[r2SCAN+rVV10] Rh (111), bare, reaction aniline → NHPh* + H* (by N-H scission), surface cell area 0.99 nm² (remark: r2SCAN+rVV10's magnetism here may be an artefact): net Bader charge of the reacting Rh atom at the TS = 0.09 e, net Bader charge of the reacting N atom at the TS = -1.08 e, net Bader charge of the reacting H atom at the TS = 0.16 e